Q: What does HSE give for a neutral interstitial Cu atom in LaAuS$_{2}$ [Pbcm] (vs. pure elements, 32 atoms/cell) (remark: doubtful: it includes the strain energy of another functional's geometry)?
A: The E$_{form}$ is 1.52 eV.

Task: estimate the PET-MAD-S 1.6 (machine-learned potential) result for a neutral vacancy on the Zn sublattice (site 1 of 2) in BaSr$_{3}$Zn$_{2}$ [C2/m] (vs. pure elements, 36 atoms/cell).
Answer: E$_{form}$ 0.62 eV

Task: estimate the r2SCAN+rVV10+SOC result for a neutral Ir vacancy (site 3 of 3) in Y2Ir4GaGe3 [P-4m2] (30-atom cell, from the pure elements) (remark: doubtful: it includes the strain energy of another functional's geometry).
Answer: E$_{form}$ 1.28 eV

Q: What does optPBE-vdW give for a neutral vacancy on the O sublattice (4-fold site) in Ba$_{2}$LuBiO$_{6}$ [C2/m] (vs. pure elements, 30 atoms/cell) (remark: doubtful: it includes the strain energy of another functional's geometry)?
A: The E$_{form}$ is 2.77 eV.

Task: estimate the PET-OMat-S (machine-learned potential) result for a neutral Y antisite on the Bi site in Y$_{2}$Ge$_{2}$Bi [P4/mbm] (vs. pure elements, 30 atoms/cell).
Answer: E$_{form}$ -0.85 eV

Task: estimate the GGA-PBEsol result for a neutral vacancy on the As sublattice (site 5 of 7) in In$_{6}$Ga$_{2}$As$_{7}$Sb [Cm] (vs. pure elements, 48 atoms/cell) (remark: doubtful).
Answer: E$_{form}$ 2.23 eV

Q: What does GGA-PBEsol give for a neutral Ir vacancy (site 2 of 3) in K3Ir2O6 [R-3] (44-atom cell, from the pure elements) (remark: doubtful: the cells may be in different spin or electronic states, so their differences needn't come from the stated change)?
A: The E$_{form}$ is 2.71 eV.

Q: What does HSE give for the neutral S self-interstitial in Pb$_{4}$SnS$_{4}$Se [Cm] (vs. pure elements, 30 atoms/cell) (remark: doubtful: it includes the strain energy of another functional's geometry)?
A: The E$_{form}$ is 1.34 eV.

Q: What does GGA-PBEsol give for a neutral Ni-on-Ag antisite in Co4Ni3Ag [P2/m] (32-atom cell, from the pure elements)?
A: The E$_{form}$ is -1.21 eV.

Q: What does GGA-PBEsol give for a neutral vacancy on the Mo sublattice in WMoRu$_{4}$Ir$_{2}$ [Amm2] (vs. pure elements, 32 atoms/cell)?
A: The E$_{form}$ is 4.18 eV.

Task: estimate the r2SCAN+SOC result for a neutral vacancy on the Se sublattice (site 7 of 7) in Cd$_{7}$HgSe$_{7}$Te [Cm] (vs. pure elements, 32 atoms/cell) (remark: doubtful: it includes the strain energy of another functional's geometry).
Answer: E$_{form}$ 3.13 eV

Q: What does optB88-vdW give for a neutral vacancy on the Sn sublattice (next to 3 Ge and 1 Sn) in Sn$_{3}$Ge$_{7}$Si$_{2}$ [C2] (vs. pure elements, 36 atoms/cell) (remark: doubtful: it includes the strain energy of another functional's geometry)?
A: The E$_{form}$ is 0.39 eV.